Calculations on the gas-phase protolysis Mo(N(CH3)2)4 + (CH3)3CNH2 → Mo((CH3)3CNH)(N(CH3)2)3 + HN(CH3)2 with ωB97X-D3(BJ) yield a distance between the newly bonded Mo and N atoms in the first product of 1.94 Å, a Mayer bond order of the new Mo-N bond in the first product of 1.03, a Hirshfeld stockholder charge on the first product's molybdenum atom of 0.64 e, a distance between the newly bonded H and N atoms in the second product of 1.01 Å and a Mayer bond order of the second product's new hydrogen–nitrogen bond of 0.98.

With DD-PBE0 on HSE06 geometries, we obtain for N_O–Si_La in hexagonal La₂O₃ (charge +3, spin 1/2, on the O site with 4 La at a mean 2.39 Å, about C1 symmetry, nucleus: O with 1 N at 1.36 Å and 4 La at 2.71 to 3.03 Å, 1.36 Å from the atom with the most spin) a ¹⁷O A_iso of -26.8 MHz, an anisotropic part b of the ¹⁷O hyperfine interaction (A∥ = a_iso + 2b) of -49.0 MHz, an electric quadrupole interaction constant eQV_zz/h of O-17 of -11.4 MHz and a spin-up minus spin-down electron count in the atom's Voronoi cell of 0.280 electrons.

With rev-vdW-DF2 on r2SCAN+rVV10 geometries, we obtain for the reaction Zn-O + H2 → Zn-H + H-O of one molecule with one Zn-O bond in amorphous InGaZnO4 (at the bond with the lowest transition state found) (remark: barely checked against measurements; a learned potential made the glass; probably about 0.2 eV too low, to judge by coupled cluster on molecules; the search is unsure in glasses with a metal; reducing the cations instead may be far more favourable) an E_a (from the molecule's lowest state next to the bond) of 0.81 eV.

With transition-state theory with Eckart tunneling on PBE0-D3(BJ)//ωB97X-D3(BJ), we obtain for the gas-phase protolysis MnCp2 + HCOOH → Mn(HCOO)Cp + CpH (remark: the same calculation in ωB97M-V missed its lab check on rates; a ground state's spin is unsure) a log₁₀[k_∞(100 °C)/(cm³ molec⁻¹ s⁻¹)] of -12.3, a log₁₀[k_∞(200 °C)/(cm³ molec⁻¹ s⁻¹)] of -12.8, a log₁₀[k_∞(300 °C)/(cm³ molec⁻¹ s⁻¹)] of -13.0 and a log₁₀[k_∞(400 °C)/(cm³ molec⁻¹ s⁻¹)] of -13.2.

Calculations on ZrN [Fm-3m, #225] (under a constant hydrostatic pressure of 4 GPa, in tension along [111], other stresses relaxed, stress and strain counted from the hydrostatic state) with DFT (r2SCAN) (remark: past the first instability in r2SCAN) yield a lateral strain ε_lat parallel to [1-10] at 37.5% axial extension of -4.7 %, a lateral strain ε_lat parallel to [1-10] at 40% axial extension of -4.7 %, a lateral strain ε_lat parallel to [1-10] at 42.5% axial extension of -4.9 %, a lateral strain ε_lat parallel to [1-10] at 45% axial extension of -5.0 % and a lateral strain ε_lat parallel to [1-10] at 47.5% axial extension of -5.5 %.

With HISS, we obtain for Ge_Si–Pt_Si in Si (net spin 0 μB at charge +2 and 1 μB at charge +1) (remark: the pair isn't bound at some charges; such barriers missed their lab check, and real ones can be far lower) an electron capture barrier from Marcus theory (initial charge state +2) of 1.95 eV, a classical hole capture barrier at charge +1 from the configuration coordinate diagram of 0.00 eV and a Marcus-theory energy barrier to hole capture, initial charge +1 of 0.00 eV.

With r2SCAN+rVV10, we obtain for ZnO:Na,B (4.17 and 4.17 cat%, respectively), layered hexagonal structure with the layers fixed flat (stress-free, one quasi-random Zn44Na2B2O48 cell) (remark: the same calculation in HSE06 missed its lab check) a calculated E_g (counting any defect levels) of 1.37 eV.

With DFT (r2SCAN), we obtain for La on Sc's site in cubic Sc2O3 [Ia-3] (on the 8a site with 6 O neighbours at a mean 2.12 Å) a r_min(La–O), charge state q = +2 of 2.30 Å and a La off-site displacement, q = +2 of 0.08 Å.

With RPBE on r2SCAN geometries, we obtain for Si substituted at the Ru position in non-crystalline Ru₅₀Ti₅₀ (mean over sites) (remark: not checked against measurements; a learned potential made the glass; sites were chosen for an easy hop of the host's atom) an E_bind to an adjacent Ru vacancy (> 0 for attraction) of -0.12 eV and a migration barrier into a neighboring Ru vacancy of 0.51 eV.

Calculations on the gas-phase oxidative addition Mo(EtCp)2 + SiH4 → MoH(EtCp)2(SiH3) with r2SCAN-D4//ωB97X-D3(BJ) (remark: the same calculation in ωB97M-V missed its lab check on transition metals' reaction enthalpies) yield a heat of reaction ΔH at 298 K of -144.1 kJ/mol.

With ωB97M-V//ωB97X-D3(BJ), we obtain for the gas-phase abstraction Cu(hfac)(vtms) + CH3 → Cu(Si(CH2)(CH3)2(CHCH2))(hfac) + CH4 (hfac: hexafluoroacetylacetonate, vtms: vinyltrimethylsilane, SiC5H12) (remark: this method missed its lab check on activation energies) a ΔH‡ (298 K, doublet path, vs. separated reactants) of 42.8 kJ/mol.

Calculations on V_N–Hᵢ in beta-Si₃N₄ (on the N site with 3 Si neighbours at a mean 1.74 Å, net spin 1 μB at charge -1 and 0 μB at charge -2, in a metastable form at charge -2) with DD-r2SCAN + one-dimensional multiphonon theory with HSE06 coupling (remark: one charge is never the lowest (negative U); such values missed their lab check badly, and real capture can be far faster) yield a direct non-radiative multiphonon capture cross-section for electrons at 300 K, defect initially in charge state -1 of 3.5e-21 cm².

Calculations on a surface Hf atom (bonded to 6 O; 0.8 Å below the adsorbate-free surface's top heavy atom) beside intact adsorbed AlMe2Cl on bare monoclinic HfO2(001) (coverage 0.95 per nm²) with PBEsol ΔSCF on r2SCAN+rVV10 geometries (remark: its lab check passed, but had no case like this; the surface is metastable, as it has a lower form; its calibration, in a metal, may not carry over; a bond of the surface opens; less sure for a transition metal in a compound) yield a Hf 4f7/2 core-level binding energy (CLBE, from the surface's pre-adsorption vacuum level, aligned to one measured peak) of 21.77 eV.

With DFT (r2SCAN), we obtain for an O atom (bonded to 4 In at 2.15 to 2.56 Å) in amorphous In-Ga-Zn-O (In:Ga:Zn = 10:1:1) (defect-free, quenched sample 7) (remark: such values missed their lab check; a learned potential made the glass) an oxygen-17 quadrupolar coupling C_Q of 4.98 MHz and an asymmetry parameter of the nuclear quadrupole interaction of 0.17.

Calculations on the etch step (*Ge)3Ge(OH) + H2O(g) → (*Ge)2Ge(OH)2 + *GeH (H2O breaking the Ge-Ge back bond) on (111)-oriented germanium in which every top surface atom carries one H atom (1.25 nm² cell) with r2SCAN+rVV10 yield a ZPE(TS) − ZPE(adsorbed reactant) of -0.15 eV, a vibrational zero-point correction to the saddle-point energy relative to the infinitely separated reactants of -0.06 eV, a ZPE(adsorbed reactant state) − ZPE(separated reactants) of 0.09 eV and a ΔZPE of reaction, from isolated reactants to product of 0.00 eV.

Calculations on an O atom (bonded to 1 In and 2 Ga; 3.03 Å from the defect) at an O vacancy (charge +2; the missing O was bonded to 1 In and 2 Ga; nearest metals In at 2.2 Å, Ga at 2.4 Å, Ga at 2.8 Å, In at 2.9 Å and In at 3.4 Å) in amorphous indium gallium oxide with an atomic In:Ga ratio of 1:1 with HSE06 on r2SCAN geometries (remark: such values missed their lab check; a learned potential made the glass; includes a lasting rearrangement of the glass) yield an oxygen-17 quadrupolar coupling C_Q of 4.50 MHz.

With DFT (r2SCAN), we obtain for a Ga atom (bonded to 5 O; 2.95 Å from the defect) at interstitial H (charge -1; as H on metal; nearest metals Zn at 1.6 Å, In at 1.9 Å, Zn at 2.4 Å, Zn at 2.5 Å and Ga at 2.9 Å) in amorphous In-Ga-Zn-O (In:Ga:Zn = 2:1:3) (remark: not checked against measurements; a learned potential made the glass; usually not the lowest form at this charge; without the cell's charged background, about 0.2 eV higher per unit of positive charge; with the core hole its sign may differ) an initial-state ΔBE(Ga 1s) vs. the Ga mean in the defect-free film of -0.18 eV and an initial-state contribution to the Ga 1s binding energy shift, referenced to the same atom with no defect present of -0.06 eV.

Calculations on a Ga atom (bonded to 4 O at 1.82 to 1.94 Å) in amorphous In-Ga-Zn-O (In:Ga:Zn = 1:1:2) (defect-free, quenched sample 7) with DFT (r2SCAN) (remark: such values missed their lab check; a learned potential made the glass) yield a C_Q (e²qQ/h) of ⁷¹Ga of 21.1 MHz and an asymmetry parameter of the nuclear quadrupole interaction of 0.64.

Calculations on the band of the symmetric C-H stretch of CH3 bonded to N (2 modes per cell) at the reacting site after the step SiMe3* → SiMe2* + Me* (earlier: SiMe3(NMe2) dissociates at its bond to NMe2) on adsorbate-free Al(111) (1.1 nm² cell) with r2SCAN+rVV10 (remark: such values missed their lab check in r2SCAN+rVV10; the product may have lower forms) yield an intensity-weighted mean harmonic frequency of 2973 1/cm, an anharmonic vibrational frequency in the Morse approximation of 2839 1/cm and a harmonic frequency with H replaced by D of 2132 1/cm.

With ωB97M-V//ωB97X-D3(BJ), we obtain for the gas-phase dissociative ionization e⁻ + BMe3(NHMe2) → BMe2(NHMe2) + CH3⁺ + 2 e⁻ (remark: not checked against measurements) a thermochemical threshold E_th(0 K) of 13.91 eV.

With hybrid DFT (HSE06), we obtain for C_O–Mg_Ga in beta-Ga₂O₃ (charge +2, spin 1/2, on the O site with 3 Ga at a mean 1.91 Å and the Ga site with 6 O at a mean 2.00 Å, about C1 symmetry, nucleus: Ga with 4 O at 1.79 to 1.94 Å, 2.67 Å from the atom with the most spin) a C_Q(⁶⁹Ga) of 38.3 MHz, a nuclear quadrupole coupling asymmetry η of 0.59, a spin-up minus spin-down electron count in the atom's Voronoi cell of 0.008 electrons, a net s-electron spin within the atom's projector augmented-wave sphere of 0.004 electrons, a l = 1 component of the spin population in the atom's PAW sphere of 0.006 electrons and a d-projected spin magnetization within the atom's PAW sphere of 0.001 electrons.

Calculations on the reaction SiCH3* + H* → CH4* + Si* on Si-terminated tetragonal MoSi2(112) precovered with 14.5 O per nm² (1.24 nm² cell) with RPBE//rev-vdW-DF2 (remark: not checked against measurements; the surface itself rearranges; the layer rearranges into a higher form than its reference, and a lower one may exist; the layer has a lower arrangement that the search missed; may include a further rebuilding of the surface) yield a ΔE_rxn (species adsorbed separately) of -0.32 eV.

With rev-vdW-DF2, we obtain for the reaction Al(CH3)3* → Al(CH3)2* + CH3* on Al/Ni-terminated NiAl(110) precovered with 2.4 dmap per nm² (1.64 nm² cell, dmap: 1-dimethylamino-2-propoxide) (remark: this method missed its lab check on clean surfaces' barriers; the layer has a lower arrangement that the search missed; the saddle has no imaginary mode on a rigid slab; any barrier to entering the layer is left out) an apparent activation barrier, referenced to the gas-phase reactant of -0.14 eV.

With LC-ωPBE-D3(BJ)/SMD//B3LYP-D4, we obtain for the B(NH₂)₂–NHB(NH₂)₂ cluster model of boron nitride with its B–N bond cleaved by HF plus H₃O⁺ in aqueous solution (3 further explicit waters, etchant at 1 mol/L, its parts already together, associative path) (remark: this method missed its lab check) a reactant-complex free energy at 25 °C, referenced to the free reactants of -44.4 kJ/mol, a ΔG of TS1 for B-F bond formation at 25 °C with respect to the separate reactants of -19.8 kJ/mol, a free energy of intermediate 1 (adduct) at 25 °C with respect to the separated reactants of -71.8 kJ/mol, a relative Gibbs energy of TS2 (hydrogen transfer, 25 °C, separated reactants as zero) of -68.0 kJ/mol, a Gibbs energy ΔG of the 2nd intermediate (addition complex) relative to the infinitely separated reactants at 25 °C of -105.9 kJ/mol and a Gibbs energy of the third reaction intermediate (adduct) minus the summed Gibbs energies of the individual reactants at 25 °C of -61.9 kJ/mol.